{"compound": "orthorhombic MoCoNiSi₆", "space_group": "Imm2, #44", "method": "r2SCAN meta-GGA", "density [g/cm³]": 5.142, "mean distance to the nearest neighbour [Å]": 2.329, "lattice constant a [Å]": 3.626, "lattice constant b [Å]": 6.248, "lattice constant c [Å]": 10.89, "mean distance from the Mo site to its 8 nearest neighbours [Å]": 2.551}
{"compound": "orthorhombic Al₂GaPAs₂", "space_group": "Imm2, #44", "method": "r²SCAN+D4", "volume [Å³/atom]": 21.8}
{"compound": "Ti2SiWC4", "space_group": "P3m1", "method": "r2SCAN meta-GGA", "energy of formation [eV/atom]": -0.12}
{"compound": "rhombohedral BaPb₃", "space_group": "R3̄m, #166", "system": "+2.25% strain applied along the [0001] axis", "method": "r2SCAN meta-GGA", "volume [Å³/atom]": 34.7}
{"compound": "monoclinic TiSeO₅", "space_group": "C2/c, #15", "method": "OFR2", "computed smallest direct gap [eV]": 2.352}
{"compound": "rhombohedral Al₆Si₅", "space_group": "R3̄c, #167", "system": "+2% strain applied along the [0001] axis", "method": "PET-OMat-S (machine-learned potential)", "energy relative to the unstrained cell [meV/atom]": 3.312, "uniaxial stress, positive in tension [GPa]": 2.713}
{"compound": "tetragonal Ti₂FePd₉", "space_group": "P4/mmm, #123", "method": "r2SCAN meta-GGA", "net moment [μB/atom]": 0.38}
{"compound": "LaY2Co4Ga2", "space_group": "C2/m", "method": "TASK", "net moment [μB/atom]": 0.58}
{"compound": "cubic BaSrTiRuO₆", "space_group": "F4̄3m, #216", "system": "+4.5% strain applied along the [111] axis", "method": "MS-PBEl", "net moment [μB/atom]": 0.20}
{"compound": "tetragonal Mg₇MnO₈", "space_group": "P4/mmm, #123", "system": "+1% strain applied along the [110] axis", "method": "DFT (PBEsol)", "volume [Å³/atom]": 9.6}
{"compound": "MoReS₄", "system": "two-dimensional crystal, ε_biax = +3% in plane", "method": "PET-MAD-S 1.6 (machine-learned potential)", "energy relative to the unstrained cell [meV/atom]": 24.06, "mean in-plane stress, positive in tension [N/m]": 4.387}
{"compound": "tetragonal Ga₂Al₄P₃Sb₃", "space_group": "P4̄m2, #115", "system": "-3.6% biaxial strain in (001), no Poisson relaxation", "method": "HSE06 hybrid DFT", "computed band gap [eV]": 0.91}
{"compound": "wurtzite CdS", "system": "+2% biaxial strain in (101̄0), no Poisson relaxation", "method": "HSE06@PBE", "computed band gap [eV]": 1.97, "expt.": "unstrained CdS (hexagonal, P63mc): band gap = 2.42 eV"}
{"compound": "TaNi7", "space_group": "Fm-3m", "system": "-1.5% uniaxial strain along [110]", "method": "r²SCAN-L", "remark": "doubtful", "spin polarisation near the Fermi level [%]": -51.08, "largest spin moment on one atom [μB]": 0.786}
{"compound": "tetragonal TiPt₂Al₅", "space_group": "I4/mmm, #139", "method": "HSE12", "volume [Å³/atom]": 15.1}
{"compound": "monoclinic C₅H₁₂N₂S", "space_group": "P2₁/c, #14", "system": "under 2 GPa", "method": "HSEsol", "remark": "doubtful: the result may have an error that comes from the set-up or the analysis", "mean electron mass [m_e]": 3.67}
{"compound": "cubic Ta₇Co", "space_group": "Pm3̄, #200", "method": "r2SCAN meta-GGA", "volume [Å³/atom]": 17.3}
{"compound": "trigonal W₂MoS₂Se₂Te₂", "space_group": "P3m1, #156", "system": "(0001)-plane biaxial strain: -3%", "method": "r²SCAN+D3(BJ)", "lattice constant a [Å]": 3.220, "lattice constant c [Å]": 20.70, "density [g/cm³]": 8.407, "mean distance to the nearest neighbour [Å]": 2.536, "shortest distance from W to its first shell of neighbours [Å]": 2.416, "longest distance from W to its first shell of neighbours [Å]": 2.516}
{"compound": "trigonal CoAu₂Sn₂", "space_group": "P3m1, #156", "method": "HSE06 hybrid DFT", "remark": "doubtful: a missing or small moment may come from starting with too little spin, or none", "energy of formation [eV/atom]": 0.16}
{"compound": "OII-HfO₂", "system": "+1% strain applied along the [010] axis", "method": "HSE06 hybrid DFT", "computed band gap [eV]": 5.05, "expt.": "HfO2 (phase not stated): band gap = 6.0 eV (gate dielectric)"}
{"compound": "AgCu2SnSe4", "space_group": "I-42m", "method": "r2SCAN meta-GGA", "energy of formation [eV/atom]": -0.31}
{"compound": "rhombohedral NaUO₄", "space_group": "R3̄m, #166", "method": "SevenNet-l3i5 (machine-learned potential)", "energy of formation [eV/atom]": -2.44}
{"compound": "tetragonal Tb₂O₂Se", "space_group": "I4/mmm, #139", "method": "r2SCAN meta-GGA", "net moment [μB/atom]": 2.40}
{"compound": "rhombohedral AgIn₂F₇", "space_group": "R3̄m, #166", "method": "r2SCAN meta-GGA", "remark": "doubtful: two programs disagree under PBEsol", "computed smallest direct gap [eV]": 1.116}
{"compound": "tetragonal Lu₂AsBi", "space_group": "P4/nmm, #129", "method": "r²SCAN+SOC", "energy of formation [eV/atom]": -0.86}
{"compound": "hexagonal Mg₃Y₃RhAgCu", "space_group": "P6̄, #174", "method": "r2SCAN meta-GGA", "lattice constant a [Å]": 7.593, "lattice constant c [Å]": 3.938, "density [g/cm³]": 5.185, "mean distance to the nearest neighbour [Å]": 2.813}
{"compound": "CrMn2Ir", "space_group": "Fm-3m", "method": "PET-OMat-S (machine-learned potential)", "lowest optical phonon at the zone centre (negative if imaginary) [cm⁻¹]": 184.2}
{"compound": "tetragonal HfTiPd₂Ge₄", "space_group": "P4mm, #99", "method": "MACE-MPA-0 (machine-learned potential)", "lowest optical phonon at the zone centre (negative if imaginary) [cm⁻¹]": 70.25}
{"compound": "tetragonal Co₇CuN₂", "space_group": "P4/mmm, #123", "method": "SevenNet-l3i5 (machine-learned potential)", "lowest optical phonon at the zone centre (negative if imaginary) [cm⁻¹]": 80.99}
{"compound": "BaCdAsF", "space_group": "P4/nmm", "system": "-1.5% uniaxial strain along [001]", "method": "HSE06 hybrid DFT", "computed band gap [eV]": 1.61}
{"compound": "monoclinic ordered In₀.₅Al₀.₅S", "space_group": "C2/c, #15", "method": "r2SCAN meta-GGA", "remark": "without LO-TO splitting", "top optical phonon [cm-1]": 508}
{"compound": "tetragonal TiCoCu", "space_group": "I4mm, #107", "method": "DFT (PBEsol)", "lattice constant a [Å]": 3.033, "lattice constant c [Å]": 8.022, "density [g/cm³]": 7.667, "mean distance to the nearest neighbour [Å]": 2.487, "shortest distance from Ti to its first shell of neighbours [Å]": 2.457, "longest distance from Ti to its first shell of neighbours [Å]": 3.033}